Calculated properties

r2SCAN+rVV10 gives LaThSbTe (R3m) a density ρ of 7.81 g/cc, an energy relative to competing phases of 38 meV per atom, a crystal binding energy relative to isolated atoms of 5.36 eV atom⁻¹ and a density of states at the Fermi level of 0.67 per eV per atom.

r2SCAN predicts that Re2MnCuSi5 (Imm2) has a density ρ of 9.49 g/cc, an energy relative to competing phases of 68 meV per atom and a crystal binding energy relative to isolated atoms of 5.34 eV atom⁻¹.

r2SCAN predicts that 3R-silver chromite has a density ρ of 6.70 g/cc, an energy relative to competing phases of -30 meV per atom and a crystal binding energy relative to isolated atoms of 4.68 eV atom⁻¹. In the lab, it shows a density of 6.85 g/cm³.

r2SCAN predicts that Li<sub>2</sub>LaScCd<sub>2</sub>BiSbAs<sub>2</sub> (P3m1) has a density ρ of 5.96 g/cc, an energy relative to competing phases of 126 meV per atom and a crystal binding energy relative to isolated atoms of 3.19 eV atom⁻¹.

r2SCAN predicts that Zr<sub>6</sub>NbS<sub>8</sub> (P-6m2) has a density ρ of 5.35 g/cc, a crystal binding energy relative to isolated atoms of 5.98 eV atom⁻¹ and a density of states at the Fermi level of 0.312 per eV per atom.

r2SCAN predicts that LiNd<sub>2</sub>O<sub>3</sub> (Immm) has a density ρ of 7.08 g/cc, an energy relative to competing phases of 0 meV per atom and a density of states at the Fermi level of 0.19 per eV per atom.

r2SCAN+rVV10 gives CaAg<sub>2</sub>Te<sub>2</sub> (P-3m1) a density ρ of 6.28 g/cc, an energy relative to competing phases of 23 meV per atom and a crystal binding energy relative to isolated atoms of 3.51 eV atom⁻¹.

r2SCAN+rVV10 gives CsNaSn2Sb2 (R3m) a density ρ of 4.90 g/cc, an energy relative to competing phases of 9 meV per atom and a crystal binding energy relative to isolated atoms of 2.78 eV atom⁻¹.

r2SCAN predicts that ReRuOs (P2<sub>1</sub>/m) has a density ρ of 18.83 g/cc, an energy relative to competing phases of 5 meV per atom, a crystal binding energy relative to isolated atoms of 7.41 eV atom⁻¹ and a density of states at the Fermi level of 0.63 per eV per atom.

r2SCAN+rVV10 gives CuBe<sub>3</sub>AlTe<sub>5</sub> (P1) a density ρ of 5.17 g/cc, an energy relative to competing phases of 15 meV per atom and a crystal binding energy relative to isolated atoms of 3.61 eV atom⁻¹.

r2SCAN+rVV10 gives TlBiTe<sub>2</sub> (thallium bismuth telluride) (P6<sub>3</sub>/mmc) a density ρ of 7.95 g/cc, an energy relative to competing phases of 10 meV per atom and a crystal binding energy relative to isolated atoms of 2.81 eV atom⁻¹. Experiment gives TlBiTe2 (rhombohedral, R-3m) a density of 8.06 g/cm³ (experimental density).

r2SCAN gives Ba<sub>2</sub>HfTaO<sub>6</sub> (Fm-3m) a density ρ of 8.59 g/cc, a crystal binding energy relative to isolated atoms of 6.93 eV atom⁻¹ and a density of states at the Fermi level of 0.209 per eV per atom.

r2SCAN+rVV10 gives Ni4Bi3 (Cmcm) a density ρ of 11.83 g/cc, an energy relative to competing phases of 93 meV per atom, a crystal binding energy relative to isolated atoms of 3.81 eV atom⁻¹ and a density of states at the Fermi level of 0.63 per eV per atom.

r2SCAN predicts that infinite-layer LaNiO<sub>2</sub> has a density ρ of 7.26 g/cc, an energy relative to competing phases of 145 meV per atom, a crystal binding energy relative to isolated atoms of 6.02 eV atom⁻¹ and a density of states at the Fermi level of 0.10 per eV per atom.

r2SCAN predicts that NaY<sub>3</sub>Se<sub>4</sub> (R-3m) has a density ρ of 5.10 g/cc, an energy relative to competing phases of 10 meV per atom, a crystal binding energy relative to isolated atoms of 4.94 eV atom⁻¹ and a density of states at the Fermi level of 0.36 per eV per atom.

r2SCAN+rVV10 gives AgInAlOF5 (Imma) a density ρ of 4.55 g/cc, an energy relative to competing phases of 60 meV per atom and a crystal binding energy relative to isolated atoms of 4.61 eV atom⁻¹.

r2SCAN gives Lu3Au3Bi4 (I-43d) a density ρ of 12.93 g/cc, an energy relative to competing phases of 87 meV per atom and a crystal binding energy relative to isolated atoms of 3.84 eV atom⁻¹.

PBEsol gives Ti<sub>4</sub>Ag<sub>9</sub>C<sub>3</sub> (R-3m) a density ρ of 8.58 g/cc, an energy relative to competing phases of 33 meV per atom and a density of states at the Fermi level of 0.32 per eV per atom.

r2SCAN gives LiMgV4N6 (P6322) a density ρ of 5.20 g/cc, an energy relative to competing phases of 20 meV per atom, a crystal binding energy relative to isolated atoms of 5.41 eV atom⁻¹ and a density of states at the Fermi level of 0.13 per eV per atom.

r2SCAN+rVV10 predicts that GeBrCl2 (P4/mmm) has a density ρ of 3.07 g/cc, an energy relative to competing phases of 335 meV per atom, a crystal binding energy relative to isolated atoms of 2.64 eV atom⁻¹ and a density of states at the Fermi level of 0.22 per eV per atom.

r2SCAN gives half-Heusler ZrNiGe (F-43m) a density ρ of 7.36 g/cc, an energy relative to competing phases of -96 meV per atom and a crystal binding energy relative to isolated atoms of 5.60 eV atom⁻¹.

r2SCAN predicts that ZrTaN<sub>3</sub> (R-3) has a density ρ of 8.56 g/cc, an energy relative to competing phases of 55 meV per atom and a crystal binding energy relative to isolated atoms of 7.07 eV atom⁻¹.

r2SCAN gives SnB<sub>12</sub>Cl<sub>12</sub> (Cm) a density ρ of 2.10 g/cc and a crystal binding energy relative to isolated atoms of 4.56 eV atom⁻¹.

r2SCAN+U predicts that KNiO<sub>2</sub> (C2/m) has a density ρ of 3.14 g/cc.